DFT results

At the r²SCAN+rVV10 on r²SCAN geometries level, mode I cleavage on (100) in cubic Ga1 Ni1 (Pm$\bar{3}$m, No. 221) (stepped cut, 4.07 × 4.07 Å cell) (remark: not checked against measurements; r2SCAN probably overstates the clean faces' magnetism) shows a relaxed work of separation (both faces together, for the lowest structure found in r2SCAN) of 4.19 J/m².
At the PBEsol on rescaled r²SCAN geometries level, (100) cleavage through a layer of substitutional V on Mo sites in cubic Mo (Im$\bar{3}$m, No. 229) (V areal density 2.52 nm⁻², i.e. 1 per 4 in-plane primitive cells, uncharged cell, interlayer spacing 1.58 Å at the cut) (remark: not checked against measurements; may be of another magnetic state) shows a relaxed work of separation (both faces together) of 7.19 J/m².
At the r²SCAN+rVV10 on r²SCAN geometries level, cleavage on the (01-12) plane of Mg (P63/mmc) (with a stepped cut in a cell of 3.17 × 15.06 Å) (remark: not checked against measurements) shows a relaxed work of separation (both faces together, for the lowest structure found in r2SCAN) of 1.748 J/m².
According to HSE06 on r²SCAN geometries, cleavage on the (211) plane of CaO (Fm-3m) (cut between atomic planes 0.98 Å apart, with Ca and O outermost on both sides) (remark: not checked against measurements) has a relaxed work of separation (both faces together, in the 1×1 cell) of 3.88 J/m².
According to r²SCAN+rVV10 on r²SCAN geometries, (111) cleavage through a layer of substitutional Fe on Rh sites in cubic Rh (Fm$\bar{3}$m, No. 225) (Fe areal density 4.0 nm⁻², i.e. 1 per 4 in-plane primitive cells, uncharged cell, interlayer spacing 2.19 Å at the cut) (remark: not checked against measurements; r2SCAN probably overstates the clean faces' magnetism) has a relaxed work of separation (both faces together) of 5.30 J/m².
At the r²SCAN+rVV10 on r²SCAN geometries level, mode I cleavage on (10$\bar{1}$0) in hexagonal B2 Ti1 (P6/mmm, No. 191) (AlB$_{2}$-type, stepped cleavage, 3.02 × 6.45 Å surface cell) (remark: not checked against measurements; r2SCAN probably overstates the clean faces' magnetism) shows a relaxed work of separation (both faces together, for the lowest structure found in r2SCAN) of 9.22 J/m².
At the PBEsol on rescaled r²SCAN geometries level, (100) cleavage through a layer of substitutional Rh on Cu sites in cubic Cu (Fm$\bar{3}$m, No. 225) (Rh areal density 3.92 nm⁻², i.e. 1 per 4 in-plane primitive cells, uncharged cell, interlayer spacing 1.79 Å at the cut) (remark: not checked against measurements) shows a relaxed work of separation (both faces together) of 3.91 J/m².
According to r²SCAN+rVV10, cleavage on the (0001) plane of HfSe2 (P-3m1) (1T polytype, cut between atomic planes 3.10 Å apart, with Se outermost on both sides) (remark: not checked against measurements) has a relaxed work of separation (both faces together, in the 1×1 cell) of 0.308 J/m², a rigid work of separation (both faces together, unrelaxed) of 0.308 J/m², a peak traction (in rigid separation) of 1.46 GPa and an opening at the peak traction of 0.64 Å.
According to PBEsol on rescaled r²SCAN geometries, mode I cleavage on (210) in cubic Ir (Fm$\bar{3}$m, No. 225) (stepped cut, 4.71 Å × 7.19 Å cell with a cell angle of 77°) (remark: not checked against measurements) has a relaxed work of separation (both faces together, for the lowest structure found in r2SCAN) of 6.94 J/m².
According to RPBE on rescaled r²SCAN geometries, mode I cleavage on (110) in orthorhombic Si2 Ti1 (Cmcm, No. 63) (C49 structure, axes a < c < b, cleaved across a 0.70 Å interplanar gap, both faces Ti-terminated) (remark: not checked against measurements) has a relaxed work of separation (both faces together, in the 1×1 cell) of 3.33 J/m², a rigid work of separation (both faces together, unrelaxed) of 3.78 J/m² and a peak traction (in rigid separation, estimated at r2SCAN's peak opening) of 25.9 GPa.
At the DFT (r2SCAN) level, mode I cleavage on (10$\bar{1}$1) in rhombohedral Al2 O3 (R$\bar{3}$c, No. 167) (corundum-type structure, with a stepped cut in a cell of 5.13 × 8.46 Å at 95°) (remark: not checked against measurements) shows a relaxed work of separation (both faces together, for the lowest structure found in r2SCAN) of 4.62 J/m².
At the PBEsol on rescaled r²SCAN geometries level, mode I cleavage on (101) in tetragonal Al3 V1 (I4/mmm, No. 139) (D0₂₂ lattice, cleaved along a stepped path, 4.89 Å by 7.21 Å cell, included angle 74°) (remark: not checked against measurements; may be of another magnetic state) shows a relaxed work of separation (both faces together, for the lowest structure found in r2SCAN) of 4.02 J/m².
At the DFT (r2SCAN) level, mode I cleavage on (001) in tetragonal Nb1 P1 (I4$_{1}$md, No. 109) (NbAs-type, cleaved between atomic layers 1.91 Å apart to give Nb- and P-terminated surfaces) (remark: not checked against measurements; r2SCAN probably overstates the clean faces' magnetism; the clean faces are a reconstruction, which may need heat to form) shows a relaxed work of separation (both faces together, in the 1×1 cell) of 3.31 J/m².